{"compound": "LiLa2AsO6", "space_group": "R-3", "method": "HSE06", "calculated minimum direct band gap [eV]": 6.09}
{"compound": "NdN", "space_group": "Fm3̄m", "method": "r²SCAN", "density [g/cc]": 7.65, "decomposition energy (negative if stable) [meV atom⁻¹]": -255, "experiment": "density 7.69 g/cm³ (cubic, 298 K)"}